Computed values

Task: estimate the DFT-PBEsol result for the (001) surface of B20 NiSi in P213 (11.2 Å film).
Answer: mean nearest-neighbor separation 2.309 Å, slab thickness between the outermost nuclei 9.863 Å and minimum nearest-neighbour distance 2.247 Å